Computed values

| Compound | Space group | Case | Theory | Remark | Result |
|---|---|---|---|---|---|
| (100) HfF4 surface | - | reaction Hf* + 4 F* + 3 Al(CH3)3(g) → Hf vacancy + HfF(CH3)3(g) + 3 AlF(CH3)2(g) at a top Hf atom (originally bonded to 6 F), surface area of 1.52 nm² per cell | RPBE//r2SCAN+rVV10 | r2SCAN+rVV10 missed its lab check on which materials etch | net reaction energy per atom removed 1.64 eV |
| uncovered (111) face of CoSi2 with a terminal silicon–cobalt–silicon trilayer | - | surface Si atom (bonded to 3 Co and 2 Si, and to C of the adsorbate; level with the adsorbate-free surface's top heavy atom) beside intact adsorbed hexafluoroacetylacetone (enol), areal coverage of 0.91 per square nanometer | r2SCAN+rVV10 | - | length of the shortest silicon–cobalt bond 2.24 Å; longest Si–Co bond length 2.40 Å; length of the shortest silicon–silicon bond 2.51 Å; longest Si–Si bond 2.56 Å; Si–C(ads) bond length 1.95 Å |
| monoclinic HfO2 | P21/c | Te on O's site, on the O site with 3 Hf neighbours at a mean 2.08 Å, net spin 1 μB at charge +1 and 0 μB at charge 0 | r2SCAN | it has rearranged away from the named sites; one charge is never the lowest (negative U); the host also self-traps holes; such energies were too low in their lab check | vertical optical emission energy, defect to valence band, charge 0 before capture 1.10 eV; E_abs for hole photoemission to the valence band from q = +1 (vertical) 3.03 eV |
| CaSi2 | R-3m | Ca on Si's site paired with one Si vacancy | RPBE + transition-state theory with r2SCAN vibrations | the same calculation in r2SCAN missed its lab check on diffusion in compounds; a lower path may exist | log10 of the basal-plane defect diffusion coefficient in cm²/s at 300 °C -22.2 |
| dissociative (e,2e) reaction of gas-phase ClO2F leading to neutral ClO2 and the F⁺ ion | - | - | r2SCAN-D4//ωB97X-D3(BJ) | not checked against measurements | minimum energy thermochemically required for the reaction at 0 K 19.75 eV |
| rutile GeO2 | P42/mnm | Sn on Ge's site, neutral | HSE06 | - | on-site force constant of Sn along the softest direction 25.4 eV/Å²; Sn self-force constant in the principal direction of intermediate stiffness 31.0 eV/Å²; on-site force constant of Sn along the stiffest direction 46.1 eV/Å² |
| gaseous MoO2Cl(OEt)⁺ | - | doublet, cation of: chloro(ethoxo)dioxomolybdenum | ωB97X-D3(BJ) | the ion is at best metastable | Hirshfeld spin on Cl 0.00; Hirshfeld spin on the OEt group 0.96 |
| InGaZnO4 in a low-density amorphous state at 4.75 g/cm³ | - | Zn atom (neighbours O at 1.93, 1.98, 2.04 and 2.09 Å; nearest metal Ga at 2.99 Å; 2.55 Å from the defect) at interstitial H (charge +1; as a hydroxyl; nearest metals Zn at 2.4 Å, In at 2.5 Å, Zn at 2.6 Å, Ga at 3.3 Å and Ga at 3.7 Å) | r2SCAN ΔSCF | not checked against measurements; a learned potential made the glass; without the cell's charged background, about 0.2 eV higher per unit of positive charge | ΔBE(Zn 2p) relative to the Zn mean in the defect-free film 0.01 eV |
| amorphous Al2O3 with 7.2 OH per nm² | - | bis(tert-butylimido)bis(dimethylamido)molybdenum adsorbed, 2.22 nm² cell, gas at 10 Pa | transition-state theory on HSE06-D3(BJ)//r2SCAN+rVV10 | not checked against measurements; includes a surface proton's move; one patch of a glass that a learned potential made; the slab has a lower form | log10 of the equilibrium site occupancy (fraction of sites) by the intact molecule at 250 °C, neglecting reactions -4.2 |
| R-type 2L-WSe2 in a sliding-induced stacking transition from AbA BcB to AbA CaC | - | with +1% biaxial strain applied, stacking notation starts at the bottom, capitals mark anions | r2SCAN+rVV10 | not checked against measurements | in-plane lattice constant held at that of the equally strained single layer 3.336 Å; change in the vacuum-to-vacuum electric potential difference, top minus bottom 101.0 mV; switchable 2D polarization (half the absolute change in out-of-plane dipole moment per unit area) 0.447 pC/m; binding energy per area between adjacent layers 21.01 meV/Å^2; potential energy barrier for sliding one layer over the other 15.12 meV per unit cell; activation energy per unit area for layer sliding 1.568 meV/Å^2 |
| CO2 adsorbed on the Si-terminated Mo3Si(110) surface | - | - | detailed balance with unit sticking on optB88-vdW//rev-vdW-DF2 | the same calculation in rev-vdW-DF2 missed its lab check on binding energies | log10 of the thermal desorption rate constant k_des in s⁻¹ at 200 °C 12.0; log10 of the thermal desorption rate constant k_des in s⁻¹ at 300 °C 12.8; log10 of the thermal desorption rate constant k_des in s⁻¹ at 400 °C 13.3 |
| reaction Co(CH3C(O)CHC(CH2)O)(acac)* → Co(acac)* + CH3C(O)CHC(CH2)O* on Al/Co-terminated CoAl(110) | - | acac: acetylacetonate | rev-vdW-DF2 | the barrier may be far too high, as the path may not begin at the reactant's lowest pose; DFT didn't follow the whole path | Co-O bond length in the transition state (breaking bond) 1.98 Å; ν_imag of the transition state (magnitude, slab frozen) 45 cm⁻¹; transition-state net Bader charge of the adsorbate -2.06 e; E_ZPE(TS) − E_ZPE(IS) -0.04 eV |
| the gas-phase dissociative electron attachment e⁻ + TeEtF → TeF + C2H5⁻ | - | - | r2SCAN-D4//ωB97X-D3(BJ) | not checked against measurements | minimum energy thermochemically required for the reaction at 0 K 2.49 eV |
| the third transition state in the aqueous oxidation of the Si-Si bond of SiH(OH)-Si on an edge of a ten-atom cage cut from silicon and capped with H, as on a (100) face (a cluster model of silicon) by H2O2 | - | 3 further explicit waters, etchant at 1 mol/L, multistep oxidation; at this point: Si-O forms, Si-Si breaks, O-O breaks and 3 H transfers | ωB97M-V/SMD//B3LYP-D4 | - | bond order (Wiberg) of the Si–Si linkage to the departing fragment 0.66; IAO partial charge of the central Si 0.90 e; leaving-silicon IAO charge -0.01 e |
| an isolated pair of neutral Se and Nb atoms | - | lowest electronic state found, head-on collision, by centre-of-mass energy | scalar-relativistic LDA | not checked against measurements | classical turning point at 1 eV 1.715 Å; classical turning point at 3 eV 1.669 Å; classical turning point at 10 eV 1.555 Å; classical turning point at 30 eV 1.375 Å; classical turning point at 100 eV 1.115 Å; classical turning point at 300 eV 0.863 Å |
| TiN(111) ending in a complete oxygen layer at the would-be nitrogen sites, with every third O atom bonded to H | - | reaction O-H* + HfCl4 → O-HfCl3* + HCl at a full inhibitor layer of trimethoxy(propyl)silane (bound by Si(nPr)(OMe)3 + H* → SiC5H13O2* + CH4O; 1.8 per nm²), cell footprint 1.62 nm², gas pressure set to 10 Pa | transition-state theory on optB88-vdW//r2SCAN+rVV10 | not checked against measurements; an unconfirmed saddle; with estimated vibrations | Arrhenius activation energy of the reaction from the adsorbed state at 250 °C 0.72 eV; log10(k/s⁻¹) from the adsorbed state at 250 °C 3.9; log10 of the reaction probability per surface collision at 250 °C -6.3 |